Simulation summary

crystal & symmetry & case & method & remark & result \\
\hline
CsAs4N3O6 & P6/mmm & +5.4% shear strain between [1-100] and [11-20] & PBEsol & - & computed Eg 2.60 eV \\
CdNi5 & Cmmm & - & PBEsol & without LO-TO splitting & maximum zone-center phonon frequency (no LO-TO splitting) 272 cm^-1 \\
ZrNb3Si2 & Fmm2 & +1% biaxial strain in the (010) plane & r²SCAN & - & cell volume per atom 17.2 A^3/atom \\
ordered Cd0.75Mg0.25S0.25Se0.75 & P3m1 & - & PET-MAD-S 1.6 (machine-learned potential) & - & elastic constant C44 14.65 GPa; Poisson's ratio from the Hill-averaged bulk and shear moduli 0.351; vL (polycrystal) 3.904 km s⁻¹; aggregate shear-wave velocity VS 1.872 km s⁻¹; θD^el 208.2 K \\